DFT results

According to PET-OMat-S (machine-learned potential), MoFe2Ni5 (I4/mmm) has a volume of 12 Å³/atom.

According to PBEsol, GdMgAsO (No. 129) has a volume of 18 Å³/atom.